First-principles data

When HfZr3O8 (Pmm2) (+1.2% uniaxial strain along [001]) is calculated with PBEsol, the E(ε) − E(0) is 1.241 meV/atom and the uniaxial tensile stress (negative in compression) is 3.412 GPa.

We ran PBEsol on Ca6N2PSb (No. 123) and found that its volume per atom is 21.3 A^3/atom.